First-principles data

amorphous InGaZnO4 cooled from the melt at 270 K/ps, H atom (of a hydroxyl; nearest O at 0.965 and 2.63 Å; its O has Zn at 2.03 Å (which has 4 O), Zn at 2.07 Å (4 O), In at 2.33 Å (6 O)) at interstitial H (charge +1; as a hydroxyl; nearest metals Zn at 2.6 Å, Zn at 2.6 Å, Zn at 2.7 Å, In at 2.9 Å and Ga at 3.1 Å) by LAK on r2SCAN geometries (remark: such values missed their lab check, which had only other elements; a learned potential made the glass) => C_Q(²H) 0.307 MHz, asymmetry parameter of the nuclear quadrupole interaction 0.04
amorphous In-Zn oxide (In:Zn = 1:3), H atom (of a hydroxyl; nearest O at 0.974 and 2.11 Å; its O has Zn at 2.08 Å (which has 4 O), Zn at 2.09 Å (4 O), In at 2.32 Å (5 O)) at an O vacancy holding two H (charge +2; as one H on metal and a hydroxyl; the missing O was bonded to 3 In and 1 Zn; nearest metals Zn at 2.1 Å, In at 2.1 Å, In at 2.2 Å, In at 2.7 Å and Zn at 2.8 Å) by HSE06 on r2SCAN geometries (remark: such values missed their lab check, which had only other elements; a learned potential made the glass) => C_Q(²H) 0.268 MHz, asymmetry parameter of the nuclear quadrupole interaction 0.05